Computed values

NbV2Rh (P42/mmc)
functional: DFT (r2SCAN)
colour CIELAB (L*): 86
colour CIELAB (a*): -1
colour CIELAB (b*): 5
colour CIELAB (C*): 5

ZrNi4Cu (F-43m)
functional: DFT (r2SCAN)
absorption of a small sphere in water (400 to 700 nm): 16 μm²/μm³
absorption of a small sphere in water (700 to 1350 nm): 3.3 μm²/μm³

NiCrTe4 (C2/m, monoclinic)
functional: r²SCAN+rVV10
states at Fermi level with spin-orbit coupling: 0.36 per eV per atom

Ta5Mo4Zn (P4/mmm, tetragonal)
functional: DFT (r2SCAN)
energy of formation: -0.16 eV per atom

LaAl(BO3)2 (R-3)
functional: r²SCAN shifted to the HSE06 gap
refractive index at 589 nm (across c): 1.77
refractive index at 589 nm (along c): 1.72

CaCu6Ga2 (P4/mmm, tetragonal)
functional: DFT (r2SCAN)
interband ε2 (3 eV): 5.8
interband ε2 (5 eV): 5.6

Nb3AuZn (P213)
functional: DFT (r2SCAN)
mean Bader charge (Nb): 0.55 e
mean Bader charge (Au): -1.49 e
mean Bader charge (Zn): -0.16 e

Ca3RhIn (Fmmm)
functional: DFT (r2SCAN)
interband ε2 (0.5 eV): 47
interband ε2 (0.75 eV): 30
interband ε2 (1 eV): 25
interband ε2 (1.25 eV): 23
interband ε2 (1.5 eV): 18
interband ε2 (2 eV): 12